Compound  System  Functional  Remark  Mean length of the stretching bonds [Å]
amorphous SiO2 with a surface OH density of 4.1 nm⁻²  band of the antisymmetric C-H stretch of CH2 bonded to two C (2 modes per cell) at the reacting site after the step O-H* + SiMe3(NC4H8) → O-SiMe2(NC4H8)* + CH4, slab model with a cell area of 1.5 nm²  rev-vdW-DF2  one small patch, and a learned potential made the glass; the product may have lower forms  1.101